Calculated properties

Crystal; Theory; Result
CuZn(110) coating on NaCl(001); r2SCAN+rVV10; metal–substrate distance 3.16 Å
Sb(0001) on KCl(001) (rock salt structure); r2SCAN+rVV10; metal–substrate distance 3.51 Å
Cd(0001) coating on CaO(001); r2SCAN+rVV10; metal–substrate distance 3.06 Å
Ag(001) coating on α-cristobalite-structured SiO2(111); r2SCAN+rVV10; metal–substrate distance 2.67 Å
Cd(0001) coating on MgO(001); r2SCAN+rVV10; metal–substrate distance 3.04 Å
In(101) coating on BeO(10−10); r2SCAN+rVV10; metal–substrate distance 3.00 Å
monolayer WSSe (Se side down) on Bi(01-12); r2SCAN+rVV10; interlayer spacing at the contact 3.464 Å
La(001) coating on Y-terminated YB2(0001); r2SCAN+rVV10; metal–substrate distance 3.21 Å